Calculated properties

r²SCAN+rVV10+SOC gives Pb_Si in scandium silicide (Sc₅Si₃) [P6₃/mcm] (1 out of 12) an electronic DOS in a window of about ±0.4 eV centered on the Fermi energy of 0.609 states/eV per atom.
hybrid DFT (HSE06) predicts that a neutral As vacancy (site 2 of 2) in Y6As3TeS2 [C2/m] (36-atom cell) has an electronic DOS in a window of about ±0.4 eV centered on the Fermi energy of 0.319 states/eV per atom.
HISS gives Ag_Ge in tungsten germanide (WGe₂) [I4/mmm] (1 out of 18) an electronic DOS in a window of about ±0.4 eV centered on the Fermi energy of 0.259 states/eV per atom.
optB88-vdW gives titanium lead oxide (Ti₈PbO₉) [R3m] (long dopant–dopant distance) an electronic DOS in a window of about ±0.4 eV centered on the Fermi energy of 0.358 states/eV per atom.
TASK predicts that Pb_Al in intermetallic YGaAl₂ [P4/mmm] (1 out of 16) has an electronic DOS in a window of about ±0.4 eV centered on the Fermi energy of 0.300 states/eV per atom.
DFT-PBEsol gives ScPt9Sn2 [P4/mmm] an electronic DOS in a window of about ±0.4 eV centered on the Fermi energy of 0.464 states/eV per atom.
DFT-PBEsol gives intermetallic Ta₂Co₃Au₂ [R3̄m] an electronic DOS in a window of about ±0.4 eV centered on the Fermi energy of 0.803 states/eV per atom.
DFT (r2SCAN) predicts that intermetallic Y₂GaSn₂ [C2/m] has an electronic DOS in a window of about ±0.4 eV centered on the Fermi energy of 0.480 states/eV per atom, a shear modulus (VRH average) of 32.73 GPa, a VRH Young's modulus of 84.48 GPa, a polycrystalline Poisson's ratio ν (Hill average) of 0.290, a polycrystalline P-wave velocity of 4.192 km/s and a polycrystalline shear wave velocity of 2.278 km/s.
DFT-PBEsol gives intermetallic Ag₆ZnGa [P4/mmm] an electronic DOS in a window of about ±0.4 eV centered on the Fermi energy of 0.291 states/eV per atom.
vdW-DF-cx predicts that intermetallic Nb₆RuIn [Pm3̄] has an electronic DOS in a window of about ±0.4 eV centered on the Fermi energy of 0.810 states/eV per atom.
DFT (r2SCAN) predicts that Ni_Mo in A15 Mo₃Si [Pm3̄n] (1 out of 24) has an electronic DOS in a window of about ±0.4 eV centered on the Fermi energy of 0.518 states/eV per atom.
rVV10 gives Pd_Ti in 1T-TiS₂ (1 out of 9) an electronic DOS in a window of about ±0.4 eV centered on the Fermi energy of 0.290 states/eV per atom.
hybrid DFT (HSE06) gives intermetallic La₂YPt₂ [P4/mbm] an electronic DOS in a window of about ±0.4 eV centered on the Fermi energy of 0.785 states/eV per atom.
DFT (r2SCAN) predicts that neutral V_Al (site 2 of 3) in intermetallic Rh₄PtAl₅ [P4/mmm] (calculated in a cell of 40 atoms) has an electronic DOS in a window of about ±0.4 eV centered on the Fermi energy of 0.292 states/eV per atom.
BEEF-vdW predicts that Cl substituting for P in YRu4P12 [Im-3] (1 in 24) has an electronic DOS in a window of about ±0.4 eV centered on the Fermi energy of 0.123 states/eV per atom.
hybrid DFT (HSE06) gives S_B in yttrium rhodium boride (YRh₃B₂) [P6/mmm] (1 out of 12) an electronic DOS in a window of about ±0.4 eV centered on the Fermi energy of 0.264 states/eV per atom.
r²SCAN-L gives neutral Bᵢ in hafnium molybdenum nitride (HfMoN₂) [P6̄m2] (calculated in a cell of 32 atoms) an electronic DOS in a window of about ±0.4 eV centered on the Fermi energy of 0.441 states/eV per atom.
hybrid DFT (HSE06) gives P_S in cobalt silver sulfide (Co₂AgS₄) [I4₁/amd] (1 out of 16) an electronic DOS in a window of about ±0.4 eV centered on the Fermi energy of 0.279 states/eV per atom.
DFT (LDA) gives Al substituting for In in SrPt4In [F-43m] (1 in 4) an electronic DOS in a window of about ±0.4 eV centered on the Fermi energy of 0.427 states/eV per atom.
DFT-PBEsol gives neutral Sc_Mn in scandium manganese germanide (ScMnGe) [P31m] (calculated in a cell of 27 atoms) an electronic DOS in a window of about ±0.4 eV centered on the Fermi energy of 0.687 states/eV per atom, a spin polarization near the Fermi level of -31.30 %, a net magnetic moment of the simulation cell (spin only) of 15.77 Bohr magnetons and a highest spin magnetic moment among all atomic sites of 2.250 Bohr magnetons.
hybrid DFT (HSE06) predicts that intermetallic WNi₇ [P6̄m2] has an electronic DOS in a window of about ±0.4 eV centered on the Fermi energy of 0.562 states/eV per atom.
r²SCAN+rVV10 gives neutral V_Ni (site 3 of 3) in intermetallic Ni₅ZnAl₂ [Cmmm] (calculated in a cell of 32 atoms) an electronic DOS in a window of about ±0.4 eV centered on the Fermi energy of 0.439 states/eV per atom.
r²SCAN+rVV10 gives neutral Zn_Ni (site 2 of 2) in intermetallic Ni₆ZnSn [P6̄m2] (calculated in a cell of 24 atoms) an electronic DOS in a window of about ±0.4 eV centered on the Fermi energy of 0.852 states/eV per atom and a highest spin magnetic moment among all atomic sites of 0.244 Bohr magnetons.
HISS predicts that neutral V_Zr (site 1 of 2) in zirconium titanium molybdenum nitride (Zr₂TiMo₃N₆) [P312] (calculated in a cell of 36 atoms) has an electronic DOS in a window of about ±0.4 eV centered on the Fermi energy of 0.275 states/eV per atom.